First-principles data

PBE0-D3(BJ)/SMD//B3LYP-D4 run on H2O2 attack on the Ge-O bond of Ge(OH)3-OH in water, with the O-O bond of H2O2 kept intact, with 3 extra explicit water molecules and 1 M etchant, via an associative route (remark: this method missed its lab check) finished: ΔG‡ at 25 °C (maximum rise in G from the reactants or any prior minimum) = 50.3 kJ mol⁻¹, lg(k/s⁻¹) per bond from Eyring theory at 25 °C and c(etchant) = 1 mol/L = 4.0
harmonic transition-state theory on r2SCAN+rVV10//rev-vdW-DF2 run on H loss from SiH2Cl2* to give SiHCl2* and H* on the Si-terminated (111) facet of CoSi2 already carrying 5.4 Co adatoms per nm², supercell area of 1.12 nm² (remark: the same calculation in rev-vdW-DF2 missed its lab check on clean surfaces' barriers; may include the slab's own magnetism; an adsorbed state may be short-lived; it may split as it lands) finished: log10 of the forward rate constant in s⁻¹ at 200 °C = 12.6, log10 of the forward rate constant in s⁻¹ at 300 °C = 12.6, log10 of the forward rate constant in s⁻¹ at 400 °C = 12.7
hybrid DFT (HSE06) run on wurtzite GaN in P63mc, Mn on Ga's site next to a vacancy of N, charge 0, spin 5/2, about Cs symmetry, nucleus: Ga with 4 N at 1.92 to 1.96 Å, 3.18 Å from the atom with the most spin, mean of 2 alike finished: ⁶⁹Ga nuclear quadrupole coupling eQV_zz/h = -7.11 MHz, ηQ = 0.54, atomic spin population (Voronoi partitioning) = 0.007 electrons, PAW-sphere s spin population of the atom = 0.002 electrons, site-projected net spin of p character (PAW sphere) = 0.002 electrons, d-orbital spin population in the atom's PAW sphere = 0.002 electrons
rev-vdW-DF2 run on bare β-Mo2N(001), ordered monolayer of the thiol C6H6S (R-SH → RS* + ½ H2, R = phenyl), 3.69 molecules/nm², 2 per cell (remark: not checked against measurements; r2SCAN+rVV10's magnetism here may be an artefact; the uncoated surface has a lower, rebuilt form; a ring has leant over, and binds through its carbons) finished: energy of reaction per attached molecule starting from the unfunctionalised substrate and the gas (negative if downhill) = -2.53 eV, ΔE_rxn per unit area (vs uncoated surface + gas, negative if exothermic) = -9.3 eV/nm²
RPBE + harmonic transition-state theory on rescaled r2SCAN geometries and vibrations run on Ag in Fm-3m, #225, Cl_{i} diffusion, p(HCl) = p(H2) = 1 bar, assuming a dilute solution and no compound formation (remark: not checked against measurements) finished: log10 P (permeability in atoms/m/s, T = 100 °C) = -26.2, log10 P (permeability in atoms/m/s, T = 400 °C) = -6.7, log10 P (permeability in atoms/m/s, T = 800 °C) = 2.4
LAK on r2SCAN geometries run on amorphous Ga-Zn oxide (Ga:Zn = 1:2), O atom (bonded to 1 Ga and 3 Zn; 3.54 Å from the defect) at interstitial H (charge -1; as a hydroxyl; nearest metals Zn at 2.3 Å, Zn at 2.4 Å, Zn at 2.6 Å, Zn at 2.7 Å and Ga at 3.0 Å) (remark: such values missed their lab check; a learned potential made the glass; metals trap two of the electrons, and in HSE06 such forms are almost never as stable as charge +1; includes a lasting rearrangement of the glass; the sign means little, as η is near 1) finished: nuclear quadrupole coupling constant C_Q of ¹⁷O = 2.23 MHz
ωB97M-V//ωB97X-D3(BJ) run on product complex of the gas-phase protolysis MnCp2 + PH3 → Mn(PH2)Cp + CpH, sextet (remark: not checked against measurements; a ground state's spin is unsure) finished: relative enthalpy at 298 K (vs. separated reactants) = 40.7 kJ mol⁻¹
harmonic transition-state theory on RPBE//rev-vdW-DF2 run on the reaction AlHF* → AlF* + H* on Al/Ru-terminated RuAl(110) finished: log10 of the forward rate constant in s⁻¹ at 200 °C = 12.0, log10 of the forward rate constant in s⁻¹ at 300 °C = 12.2, log10 of the forward rate constant in s⁻¹ at 400 °C = 12.4
r2SCAN on r2SCAN+rVV10 geometries run on glassy Si2N2O, reaction Si-N + CH3OH → Si-OCH3 + H-N of one molecule with one Si-N bond, averaged over 3 representative bonds (remark: barely checked against measurements; a learned potential made the glass; probably about 0.2 eV too low, to judge by coupled cluster on molecules; at some sites the attacked bond doesn't fully break) finished: E(TS) − E(free molecule) − E(empty glass) = 3.63 eV
r2SCAN molecular dynamics run on bare anatase TiO2(001), recoil ejection of O from the surface, kick along the outward normal to the O atom, which has 2 O-Ti bonds to the surface and lies 0.01 Å below the highest atom, 1.28 nm² cell at 0 K, one trajectory after a recoil of 10.17 eV finished: normal component of the O kinetic energy after 4.93 fs = 9.25 eV, normal component of the O kinetic energy after 10.32 fs = 6.88 eV, normal component of the O kinetic energy after 15.59 fs = 4.66 eV, normal component of the O kinetic energy after 23.34 fs = 2.99 eV, normal component of the O kinetic energy after 32.7 fs = 1.97 eV, normal component of the O kinetic energy after 43.88 fs = 1.30 eV
r2SCAN+rVV10 run on OSG (SiCOH) with one methyl group per Si atom (modeled as Si22C22O33H66), reaction Si-O + H2S → Si-SH + H-O of one molecule with one Si-O bond, one site selected for low final-state energy, d(Si–O) = 1.65 Å, ∠Si–O–Si = 128°, attacked Si with 3 O and 1 C neighbors, leaving O with 2 Si (remark: not checked against measurements; the glass is a bond-switching model) finished: relative energy ΔE of the reactant complex (free gas + empty glass = 0) = -0.23 eV
HISS + transition-state theory with a kT/h prefactor run on regular indium–oxygen bond near the interface of Al2O3 on cation-terminated In0.5Ga0.5As(001), 0.5 Å into the amorphous Al2O3 from interface 1, the upper cation-terminated (001) face of In0.5Ga0.5As against Al2O3, total charge 0, reaction: In-O + H2O → In-OH + H-O (remark: one path at one site in one model; the products have a lower arrangement; not checked against measurements) finished: log10(k_rev/s⁻¹) with zero-point energy correction at 125 °C = 3.3, log10(k_rev/s⁻¹) with zero-point energy correction at 400 °C = 7.4
HISS run on cubic diamond (C), vacancy–H defect pair (V_{C}–H_{i}), net spin moment: 0 μB for charge +1, 1 μB for charge 0 (remark: may be a broken-symmetry spin state; such barriers missed their lab check, and real ones can be far lower) finished: Eb (Marcus), hole capture, q = 0 = 0.14 eV
DFT (PBEsol) run on interphase-boundary diffusion of Re along coincidence-matched Ru(0001)/Ti-terminated TiN(111), 16:13 coincidence cell, rotation angle 13.9°, TiN strained by 0.3% and 0.3% (remark: the same calculation in r2SCAN missed its lab check; an idealized interface) finished: activation enthalpy of diffusion in the [2-1-10] direction, including any defect formation enthalpy = 4.75 eV, activation enthalpy of diffusion in the [01-10] direction, including any defect formation enthalpy = 4.75 eV, activation energy difference relative to bulk diffusion, along the easiest direction = -0.85 eV, Qgb,min − Q_bulk + E_seg = -0.91 eV
rev-vdW-DF2 run on Al(C2H5)2Cl_ads → Al(C2H5)2_ads + Cl_ads on aluminum-terminated NiAl(100) finished: d(Al–Cl) at the transition state for the bond being cleaved = 3.10 Å, magnitude of the imaginary vibrational wavenumber at the saddle point, slab kept rigid = 88 cm-1, zero-point vibrational energy correction to the forward reaction barrier = -0.01 eV
HSE06 ΔSCF run on amorphous HfO2 on amorphous InGaZnO4, In atom (bonded to 5 O at 2.03 to 2.29 Å; 2.7 Å from the defect's centre; 1.3 Å into the amorphous InGaZnO4 from the interface) at an O vacancy (charge +2; 2.4 Å into the amorphous InGaZnO4 from the interface) in a stack (remark: atoms' shifts narrowly missed their lab check; one small model of the interface; includes a wider rearrangement of the stack; atoms move off their sites) finished: defect-induced shift in the In 3d binding energy of the same atom = 0.54 eV